Simulation summary

Crystal  Space group  System  Method  Aluminum-27 nuclear quadrupole coupling eQV_zz/h [MHz]  net unpaired spin inside the atomic Voronoi polyhedron [electrons]
wurtzite AlN  P63mc  Ir on Al's site, charge +1, spin 1/2, about C1 symmetry, nucleus: Al with 4 N at 1.88 to 1.92 Å, 3.23 Å from the atom with the most spin  r2SCAN on HSE06 geometries  -2.19  0.004